IrO2 (P42/mnm), +2% uniaxial strain along [110] by DFT (LDA) -> density of states within about 0.2 eV of the Fermi level 0.480 states/eV per atom, energy relative to the unstrained cell 5.892 meV/atom, uniaxial stress, positive in tension 9.214 GPa